Calculated properties

* In-Cu-Sn compound In₂CuSn in P2₁/m, monoclinic: DFT-PBEsol near-Fermi-level density of states (DOS, window half-width ≈ 0.2 eV) 0.395 states/eV per atom